Computed values

When the TiH₂/Ge(001) contact is calculated with r2SCAN, the interface energy is 1.09 J/m². We ran r2SCAN on the Zr₃Ir/SiGe(001) contact and found that its interface energy is -0.54 J/m². When the TiZn₃/AlGaN₂(0001) contact is calculated with r2SCAN, the interface energy is 0.02 J/m². We ran r2SCAN on the InP₃/Si(110) contact and found that its interface energy is 0.60 J/m². We ran r2SCAN on the Nb/InAs(110) contact and found that its interface energy is 0.02 J/m². When the RhTe₂/AlGaN₂(0001) contact is calculated with r2SCAN, the interface energy is 1.46 J/m². When the VGe₂/Si(111) contact is calculated with r2SCAN, the interface energy is 0.92 J/m². We ran r2SCAN on Re on Si(001) and found that its interface energy is 1.12 J/m². When the Hf₅Si₃/Si(111) contact, with segregated Mo is calculated with r2SCAN, the interface energy is 0.66 J/m². We ran r2SCAN on the ZrC/ZnO(0001) contact and found that its interface energy is -3.49 J/m². We ran r2SCAN on the Ta₅Si₃/Si(001) contact, with segregated Ba and found that its interface energy is 1.31 J/m². We ran r2SCAN on the RhSi/Si(110) contact, with segregated Mo and found that its interface energy is 1.03 J/m².